Task: estimate the MACE-MPA-0 (machine-learned potential) result for orthorhombic GaIn$_{2}$Ir$_{3}$Fe$_{3}$Ti$_{3}$ [No. 44].
Answer: transverse acoustic velocity v$_{T}$ in polycrystalline form 2.326 km/s and Debye temperature derived from elastic moduli 316.6 K

Task: estimate the PBEsol result for TaCoNiCu [Pmmm].
Answer: transverse acoustic velocity v$_{T}$ in polycrystalline form 1.841 km/s and Debye temperature derived from elastic moduli 270.3 K

Q: What does PBEsol give for RbCdSbBr3Cl3 [P1, No. 1]?
A: The transverse acoustic velocity v$_{T}$ in polycrystalline form is 1.116 km/s and the Debye temperature derived from elastic moduli is 114.5 K.

Task: estimate the MACE-MPA-0 (machine-learned potential) result for orthorhombic HgCdMg$_{2}$SSe$_{3}$ [No. 38].
Answer: transverse acoustic velocity v$_{T}$ in polycrystalline form 1.827 km/s and Debye temperature derived from elastic moduli 201.4 K

Q: What does HSE06 give for cubic VHf$_{3}$C$_{4}$ [No. 221]?
A: The transverse acoustic velocity v$_{T}$ in polycrystalline form is 4.198 km/s and the Debye temperature derived from elastic moduli is 608.8 K.

Task: estimate the PBEsol result for orthorhombic Rb$_{2}$K$_{2}$Cs$_{4}$SeS$_{3}$ [No. 42].
Answer: transverse acoustic velocity v$_{T}$ in polycrystalline form 1.334 km/s and Debye temperature derived from elastic moduli 129.8 K

Task: estimate the PBEsol result for InAl3Sb4 [P-4m2].
Answer: transverse acoustic velocity v$_{T}$ in polycrystalline form 2.391 km/s and Debye temperature derived from elastic moduli 253.6 K

Q: What does PET-MAD-S 1.6 (machine-learned potential) give for Sc6In4AlGa [I4/mmm]?
A: The transverse acoustic velocity v$_{T}$ in polycrystalline form is 2.701 km/s and the Debye temperature derived from elastic moduli is 322.1 K.

Task: estimate the PBEsol result for monoclinic Ga$_{2}$Na$_{2}$S$_{3}$Se [No. 5].
Answer: transverse acoustic velocity v$_{T}$ in polycrystalline form 1.818 km/s and Debye temperature derived from elastic moduli 213.2 K

Task: estimate the SevenNet-0 (machine-learned potential) result for monoclinic Al$_{3}$Cu$_{2}$CoCa$_{3}$Sr$_{3}$ [No. 8].
Answer: transverse acoustic velocity v$_{T}$ in polycrystalline form 1.654 km/s and Debye temperature derived from elastic moduli 176.3 K

Q: What does MACE-MPA-0 (machine-learned potential) give for MgZn2Cd4O7 [Imm2]?
A: The transverse acoustic velocity v$_{T}$ in polycrystalline form is 2.138 km/s and the Debye temperature derived from elastic moduli is 292.6 K.

Q: What does PBEsol give for tetragonal AlTi$_{2}$YC [No. 123]?
A: The transverse acoustic velocity v$_{T}$ in polycrystalline form is 4.448 km/s and the Debye temperature derived from elastic moduli is 571.7 K.